Calculated properties

| Compound | Functional | Remark | Apparent activation energy relative to the gas-phase reactant [eV] |
|---|---|---|---|
| dissociation of adsorbed N2O into adsorbed NO and N on Mo(110) | RPBE//rev-vdW-DF2 | it probably has a faster way to split; only an estimate, as no saddle converged; a reactant or product has no intact minimum | -1.42 |